ωB97M-V/SMD//B3LYP-D4 run on the aqueous cleavage of the Si-N bond of Si(OSiH3)3-NHSiH3 (a cluster model of silicon oxynitride) by water (helped by NH3), 3 further explicit waters, etchant at 1 mol/L, associative path (remark: this method missed its lab check; ωB97M-V's Si-N barriers are far below those from measured etch rates) finished: free energy of activation ΔG_act (25 °C, max. rise from reactants or any prior minimum) = 61.1 kJ mol⁻¹, log10 of the pseudo-first-order Eyring rate constant per bond in s⁻¹ at 25 °C and 1 mol/L etchant = 2.1, Eyring log(k_2/M⁻¹ s⁻¹) per bond at 25 °C and infinite dilution = 2.1
DFT-r2SCAN run on Ru₂Al₃ in I4/mmm, vacancy-mediated migration of Ni, on Al's site, paired with a vacancy of Al finished: net atomic charge of Ni from Bader analysis, lowest-energy state = -0.70 e, μ(Ni) in the lowest-energy state = 0.71 μ_B, defect relaxation volume in the ground state = -9.9 Å3, minimum Ni-Al distance in the ground state = 2.52 Å, minimum Ni-Ru distance in the ground state = 2.53 Å
harmonic transition-state theory on r2SCAN+rVV10//rev-vdW-DF2 run on (CH₃)₃CN ligand loss, Mo((CH₃)₃CN)2(N(CH₃)₂)2* → Mo((CH₃)₃CN)(N(CH₃)₂)2* + (CH₃)₃CN*, on the (321) surface of molybdenum carrying 9.0 preadsorbed NH per nm², 1.67 nm² cell (remark: the same calculation in rev-vdW-DF2 missed its lab check on clean surfaces' barriers; the barrier may be far too high, as the path may not begin at the reactant's lowest pose; the layer rearranges into a higher form than its reference, and a lower one may exist; the search may have missed a lower arrangement of the layer; DFT didn't follow the whole path; may be too fast, as any rise to the separated fragments isn't counted) finished: common logarithm of the reaction probability per surface collision from the gas phase at 300 °C, layer blocking not included = -10.7
PBE0-D3(BJ)/SMD//B3LYP-D4 run on the aqueous cleavage of the Si-C bond of SiF3-CH2Cl (a cluster model of a low-k film, as made or after a plasma) by HF, 3 further explicit waters, etchant at 1 mol/L, associative path (remark: this method missed its lab check) finished: free energy of the pre-reaction complex with respect to the isolated reactants at 25 °C = 28.7 kJ mol⁻¹, Gibbs energy of the first transition state relative to the separated reactants (Si-F forms, Si-O forms and H transfer, 25 °C) = 66.6 kJ/mol, G_rel of the intermediate (adduct, 25 °C, separated reactants as reference) = 35.0 kJ mol⁻¹, ΔG‡(TS2) with respect to the separated reactants for Si–C scission with H transfer at 25 °C = 133.0 kJ mol⁻¹, product-complex free energy at 25 °C, referenced to the free reactants = -84.4 kJ mol⁻¹
rev-vdW-DF2//r2SCAN+rVV10 run on unpassivated Ta(110) surface, reaction Br* + H* → HBr (ligand's removal by adsorbed hydrogen; following HBr → Br* + H*), 1.23 nm² cell (remark: not checked against measurements; no saddle was found) finished: E_a = 3.62 eV
DFT-HSE06 run on monoclinic gallium(III) oxide, Zn-N pair (Zn_Ga–N_O), charge +3, spin 1/2, on the Ga site with 4 O at a mean 1.84 Å and the O site with 3 Ga at a mean 1.91 Å, about Cs symmetry, nucleus: Ga with 4 O at 1.78 to 1.97 Å, 2.64 Å from the atom with the most spin, mean of 2 alike (remark: the isotropic part lacks core polarization) finished: principal value of A(⁶⁹Ga) closest to zero = 72.4 MHz, middle principal value of A(⁶⁹Ga) by magnitude = 74.9 MHz, largest-magnitude principal value of the ⁶⁹Ga hyperfine tensor = 91.5 MHz
LC-ωPBE-D3(BJ)/SMD//B3LYP-D4 run on Si-O bond-breaking step in wet etching of low-k SiCOH (modeled by the Si(CH₃)(OH)₂-OSiH₃ cluster) by HF in water, 6 further explicit waters, etchant at 1 mol/L, associative path (remark: this method missed its lab check; the change with temperature is unreliable) finished: log10 of the pseudo-first-order Eyring rate constant per bond in s⁻¹ at 80 °C and 1 mol/L etchant = 1.5
DFT-PBEsol run on Si(100)-(2×1), with one H on each dimer atom, band of the symmetric N-C stretch of CH3 bonded to N (mixed with the rock of CH3 bonded to N; one mode per cell) at the reacting site after the step Si-H* + Mo(NtBu)2(NMe2)2 → Si-Mo(NtBu)2(NMe2)* + HNMe2, 1.2 nm² cell (remark: the product may have lower forms) finished: harmonic wavenumber = 976 cm^-1
optB88-vdW//rev-vdW-DF2 run on the reaction Sc(Me-amd)(Cp)* → Sc(Me-amd)* + (Cp)* on Sc/Si-terminated ScSi(010) (axes c < a < b), Me-amd: N,N'-dimethylacetamidinate (remark: the same calculation in rev-vdW-DF2 missed its lab check) finished: reaction barrier measured from the adsorbed reactant = 1.64 eV
r2SCAN molecular dynamics run on (100) surface of TiN, bare before 8.4 N per nm² were replaced by O, recoil ejection of TiO3 from the surface, kick along the outward normal to the group TiO3 as a whole with ligands that it shared with its neighbours, which has 2 Ti-N and 12 O-Ti bonds to the surface and whose Ti lies 0.36 Å below the highest atom, 0.71 nm² cell at 0 K, one trajectory after a recoil of 23.21 eV, the departing fragment being the kicked atoms with any ligands that hung on them, less any that have broken away finished: m_sph of the departing fragment at t = 7.99 fs = 0.00 μ_B, m_sph of the departing fragment at t = 16.32 fs = 0.82 μ_B, m_sph of the departing fragment at t = 24.79 fs = 0.77 μ_B, m_sph of the departing fragment at t = 34.92 fs = 0.65 μ_B, m_sph of the departing fragment at t = 47.18 fs = 0.05 μ_B, m_sph of the departing fragment at t = 60.99 fs = 0.04 μ_B
DFT-r2SCAN run on Hf on In's site near the interface of amorphous HfO2 on amorphous In3GaZn2O8, 1.5 Å into the amorphous In3GaZn2O8 from interface 1, at a site bonded to 5 O, Fermi level at the VBM of amorphous In3GaZn2O8, against hcp Hf and tetragonal In (remark: one site in one model; not checked against measurements) finished: formation energy for a defect charge of +1 = -6.62 eV
DD-r2SCAN run on zinc-blende ZnS in F-43m, Au on Zn's site, net spin 1 μB at charge 0 and 0 μB at charge -1 finished: (0/1-) thermodynamic transition level above the valence band edge = 1.23 eV, (0/1-) thermodynamic transition level below the conduction band edge = 2.71 eV; vs experiment: ZnS (phase not stated): defect level above the valence band = 1200 meV (for Au, acceptor)
DD-RSH-CAM run on InAl3P4 in P-43m, Sb on Al's site, an ordered alloy finished: free-to-bound emission linewidth at 300 K (hole capture in charge state +1) = 0.32 eV
transition-state theory on r2SCAN+rVV10 run on one adsorbed Ta atom on the bare (110) surface of NiAl (remark: this method missed its lab check on barriers) finished: single-path hopping rate in the most favourable direction at 25 °C = 0.0013 s⁻¹, single-path hopping rate in the most favourable direction at 100 °C = 1.9 s⁻¹, single-path hopping rate in the most favourable direction at 250 °C = 8000 s⁻¹, single-path hopping rate in the most favourable direction at 400 °C = 810000 s⁻¹
optB88-vdW//rev-vdW-DF2 run on AlH(CH₃)₂ adsorbed on the CH₃-precovered Al-terminated Al₃Ti(110) surface (8.6 CH₃/nm²), 1.4 nm² cell (remark: the same calculation in rev-vdW-DF2 missed its lab check on clean surfaces; an adsorbed state may be short-lived; the layer has a lower arrangement that the search missed; the layer is metastable; it binds differently on the clean surface) finished: adsorption energy penalty vs. the clean surface (positive = weaker binding) = 0.81 eV
PBE0-D3(BJ) on r2SCAN+rVV10 geometries run on H-containing amorphous SiOCN (11 at.% H, simulated as Si₄₀O₄₀N₁₈C₁₀H₁₄), one triplet O2 molecule, at one cell's bottleneck, in a ring of 12 Si, 5 C, 4 N and 3 O atoms, centred 1.34 Å from the nearest atom of the undisturbed glass, closest contact O to H 2.14 Å (remark: not checked against measurements; the glass is a bond-switching model; the search can miss sites where the gas takes an electron or reacts; the barrier is only a lower bound for its path) finished: permeation barrier (highest point on the lowest-barrier path through the glass, relative to the free gas) = 0.61 eV, E_a for diffusion (highest transition state on the easiest route through the glass vs. the most stable site) = 0.87 eV